DFT results

## FeIr3 (P4/mmm), +0.75% biaxial strain in the (001) plane
PBEsol results
near-Fermi-level density of states (DOS, window half-width ≈ 0.4 eV): 1.092 states/eV per atom
Γ-point frequency of the computational cell's topmost phonon branch: 235.4 1/cm
largest atomic spin magnetic moment: 2.357 μB
strain-induced change in total energy: 2.565 meV per atom
average in-plane stress (σxx + σyy)/2 (tensile > 0): 3.883 GPa

## AgS2 (No. 205)
r2SCAN results
near-Fermi-level density of states (DOS, window half-width ≈ 0.4 eV): 0.457 states/eV per atom
Hill shear modulus: 19.07 GPa
polycrystalline Young's modulus (Hill): 52.15 GPa
single-crystal elastic constant C11: 86.37 GPa
single-crystal elastic constant C12: 55.26 GPa
single-crystal elastic constant C44: 21.85 GPa

## VAu3 (R-3m)
optB86b-vdW results
near-Fermi-level density of states (DOS, window half-width ≈ 0.4 eV): 1.005 states/eV per atom
spin polarization near the Fermi level: 54.26 %
largest atomic spin magnetic moment: 2.494 μB

## V6Mo3Ti2Cr (No. 71)
LDA results
near-Fermi-level density of states (DOS, window half-width ≈ 0.4 eV): 1.361 states/eV per atom

## Si5C (No. 8)
GFN1-xTB (tight binding) results
near-Fermi-level density of states (DOS, window half-width ≈ 0.4 eV): 0.088 states/eV per atom

## NiPt3Si8 (No. 221)
PBEsol results
near-Fermi-level density of states (DOS, window half-width ≈ 0.4 eV): 0.338 states/eV per atom

## Cd2SnHgS2Te2 (No. 8)
LDA results
near-Fermi-level density of states (DOS, window half-width ≈ 0.4 eV): 0.109 states/eV per atom

## Y3AsS2 (No. 164)
optB86b-vdW results
near-Fermi-level density of states (DOS, window half-width ≈ 0.4 eV): 0.386 states/eV per atom